Computed values

When the reaction [C6H4N3]* + HfCp(NMe2)3 → NMe2* + [C6H4N3]Hf(C5H5)(NMe2)2 (HfCp(NMe2)3 = (cyclopentadienyl)tris(dimethylamido)hafnium) at a full inhibitor layer of benzotriazole (bound by benzotriazole + OH* → C6H4N3* + H2O; 2.1 per nm²) on non-crystalline SiO2 with 4.1 surface OH groups per square nanometer (1.45 nm² cell, gas at 10 Pa) is calculated with transition-state theory on ωB97M-V//r2SCAN+rVV10 (remark: not checked against measurements; an unconfirmed saddle; one patch of a glass that a learned potential made; the separated products may be too high; the slab has a lower form; with estimated vibrations), the log10 of the site-normalized net reaction rate in s⁻¹ at 150 °C, with competing channels neglected is -5.8, the log10 of the site-normalized net reaction rate in s⁻¹ at 250 °C, with competing channels neglected is -5.7 and the log10 of the site-normalized net reaction rate in s⁻¹ at 350 °C, with competing channels neglected is -5.6.